First-principles data

crystal	system	theory	Y-C distance (bond that the reaction breaks) [Å]	Y-C Mayer bond order (bond that the reaction breaks)	H-I distance (bond that the reaction breaks) [Å]	H-I Mayer bond order (bond that the reaction breaks)	Y-I distance (bond that the reaction forms) [Å]	Y-I Mayer bond order (bond that the reaction forms)
product complex of the gas-phase protolysis YCp3 + HI → YCp2I + CpH	spin singlet	ωB97X-D3(BJ)	2.85	0.32	3.19	0.00	2.87	0.92